We ran rev-vdW-DF2 on r2SCAN+rVV10 geometries on the reaction Si-C + HF → Si-F + H-C of one molecule with one Si-C bond in a-SiC:H (42 at.% H, Si40C44H60) (one site picked for a low TS, d(Si–C) = 1.9 Å, CN(attacked Si) = 4 C, CN(leaving C) = 4 Si, ∠Si–C–Si = 86°, 121°, 122° to the bond) (remark: the same calculation in r2SCAN+rVV10 missed its lab check on reaction energies; the glass is a bond-switching model) and found that its ΔE_rxn (vs. free molecule + empty glass, negative = favourable) is 0.32 eV.
We ran r2SCAN on an O atom (bonded to 2 Ga and 1 Zn at 1.86 to 1.89 Å) in a-In–Ga–Zn–O with cation ratio In:Ga:Zn = 1:1:4 (quenched sample no. 3, free of defects) (remark: such values missed their lab check; a learned potential made the glass) and found that its NQCC C_Q for ¹⁷O is 5.49 MHz and its EFG asymmetry parameter η is 0.18.
We ran scalar-relativistic ωB97M-V on a free pair of neutral tellurium and gold atoms (lowest state found, E(AB) − E(A) − E(B)) (remark: not checked against measurements) and found that its interaction energy at a separation of 1.5 Å is 35.88 eV, its interaction energy at a separation of 1.6 Å is 22.13 eV, its interaction energy at a separation of 1.8 Å is 7.266 eV, its interaction energy at a separation of 2 Å is 0.990 eV, its interaction energy at a separation of 2.2 Å is -1.464 eV and its interaction energy at a separation of 2.4 Å is -2.205 eV.
We ran r2SCAN on ZnO:Mo (P63mc, [Mo] = 2.6×10²¹ cm⁻³, 6.25% of Zn sites) (periodic dopants in charge state q = 0, undoped lattice parameters from r2SCAN, w/o SOC) (remark: the same calculation in HSE06 missed its lab check) and found that its calculated band gap change of the undoped host at the same electron concentration in a jellium background is -0.057 eV, its optical bandgap increase of the undoped host with as many excess electrons in a homogeneous neutralizing background is 1.958 eV, its optical effective mass of the undoped host with the same number of electrons added in a jellium background is 0.583 m₀ and its Drude plasma frequency of the pristine host with the same electron concentration and a uniform compensating background is 2.50 eV.
When the (111)-oriented CoSi2–Cl–CoSi2 sandwich with Si-terminated CaF2-structure leads and 3.3 interlayer atoms per nm² (bottom-up layer sequence, 0° between close-packed rows, leads aligned with one another) is calculated with r2SCAN (remark: this method missed its lab check; an idealized interface; the parted faces rebuild; a lower structure may exist), the work of separation W_sep at the weakest plane is 1.59 J/m2.
We ran ωB97M-V//ωB97X-D3(BJ) on electron-impact dissociative attachment of RuH2(PF3)3 gas forming RuH(PF3)3 and H⁻ (remark: not checked against measurements) and found that its thermodynamic energy threshold E_thr at 0 K is 2.36 eV.
When an In atom (bonded to 6 O at 2.12 to 2.26 Å) in non-crystalline InGaZnO4 (quenched sample no. 3, free of defects) is calculated with r2SCAN with semicore states (remark: such values missed their lab check, which had only other elements; a learned potential made the glass), the ¹¹⁵In quadrupolar coupling constant C_Q is -221 MHz.
We ran LAK + defect scattering theory on off-center Cl on the Al site in intermetallic ZrAl (space group Cmcm) (remark: not checked against measurements) and found that its direction-averaged residual resistivity per atomic percent in the dilute limit is 27.1 μΩ cm per at.%.
We ran r2SCAN-D4//ωB97X-D3(BJ) on the gas-phase proton-transfer reaction SiCl(CH3)3 + N2H4 → SiCl(CH3)2(NHNH2) + CH4 and found that its 298 K reaction enthalpy is -68.0 kJ mol⁻¹.
We ran r2SCAN on r2SCAN+rVV10 geometries on a C atom (bonded to H, N and 2 C; one of 2 alike) of intact adsorbed SiH3(NiPr2) on bare TiN(100) (coverage 0.86 per nm²) (remark: the hole is probably overscreened in this small cell) and found that its net Bader charge of the core-ionized carbon atom, core-hole charge included is -0.72 e and its change in adsorbate Bader electron population from the ground state to the core-hole state (overestimates electron transfer) is 0.40.
We ran PBEsol + Boltzmann transport on CsCl-type osmium monosilicide (remark: the same calculation in r2SCAN missed its lab check) and found that its electron mean free path at 295 K, ρλ/ρph is 36.8 nm and its current-weighted mean electron scattering length λ_mfp at 295 K is 42.3 nm.
We ran r2SCAN on P on N's site in β-Si3N4 (space group P63/m) (on the 6h site with 3 Si neighbours at a mean 1.74 Å) (remark: this charge state isn't settled) and found that its Bader charge of the P atom in charge state -4 is -1.76 e.
We ran optB86b-vdW on r2SCAN geometries on Mg impurity in ruthenium aluminide (space group Pm-3m) (rich limits from the elemental reference phases or the onset of spontaneous vacancy formation, neglecting secondary compound phases) (remark: the same calculation in r2SCAN missed its lab check; this route is in doubt) and found that its equilibrium Ea for Ru-vacancy-assisted diffusion from the ground-state site, Ru-rich is 4.00 eV, its Ru-rich equilibrium activation enthalpy of diffusion via V_Al, with its most stable site as the zero of energy is 5.40 eV, its Al-rich equilibrium activation enthalpy of diffusion via V_Ru, with its most stable site as the zero of energy is 2.46 eV and its equilibrium Ea for Al-vacancy-assisted diffusion from the ground-state site, Al-rich is 8.90 eV.
We ran HSE06 on C on O's site next to Si on Hf's site in monoclinic HfO2 (space group P21/c) (charge +3, spin 1/2, on the O site with 3 Hf at a mean 2.08 Å, about C1 symmetry, nucleus: O with 1 Si at 1.75 Å and 3 Hf at 2.20 to 2.42 Å, 2.62 Å from the atom with the most spin) and found that its ¹⁷O A_iso is -7.66 MHz, its anisotropic part b of the ¹⁷O hyperfine interaction (A∥ = a_iso + 2b) is -2.87 MHz, its eQV_zz/h at the ¹⁷O nucleus is -2.64 MHz, its EFG asymmetry parameter η is 0.12, its Voronoi atomic spin population ρ is 0.017 electrons and its spin-up minus spin-down s occupation in the atom's PAW sphere is 0.001 electrons.
When CO2* → CO* + O* over Rh(111) with a CO precoverage of 6.0 per nm² (A = 1.01 nm²) is calculated with rev-vdW-DF2 (remark: not checked against measurements), the reaction energy relative to isolated adsorbed species, without coadsorbate interactions is -0.29 eV.
When TaCl5 adsorbed on clean (110) surface of molybdenum (supercell area of 1.12 nm²) is calculated with transition-state theory on rev-vdW-DF2//r2SCAN+rVV10 (remark: this method missed its lab check on desorption), the Arrhenius desorption activation energy of the intact molecule at 250 °C is 4.21 eV, the base-10 logarithm of the rate constant for desorption of the intact molecule in s⁻¹ at 150 °C is -32.7, the base-10 logarithm of the rate constant for desorption of the intact molecule in s⁻¹ at 250 °C is -23.1, the base-10 logarithm of the rate constant for desorption of the intact molecule in s⁻¹ at 350 °C is -16.7 and the base-10 logarithm of the rate constant for desorption of the intact molecule in s⁻¹ at 450 °C is -12.0.